Calculated properties

When Pd_C in 4H-silicon carbide (4H, hexagonal carbon site, +2 charge state, defect density 1e20 cm⁻³, electron-phonon scattering neglected, relaxation time approximation at 300 K) is calculated with HSE06 (partly with r²SCAN force constants) + T-matrix and Boltzmann transport (remark: the same calculation in r2SCAN missed its lab check on dopants that give free carriers; the defect's scattering is probably a little low; from a small supercell, whose images affect the defect strongly), the phonon frequency at 50% cumulative lattice thermal conductivity is 5.0 THz and the mean free path below which phonons carry 50% of the heat is 320 nm.